Simulation summary

Compound & Symmetry & Theory & B_0 [GPa] \\
\hline
HgCu2GeSeS3 & No. 8 & DFT (r2SCAN) & 73 \\